First-principles data

compound	space group	theory	result
K3SeF	Pm-3m	DFT (r2SCAN)	K_0 26 GPa
KBaSb	P-62m, No. 189	MN12-SX	computed direct gap E_g,dir 1.183 eV; hole eff. mass (directional harmonic avg.) 0.416 m0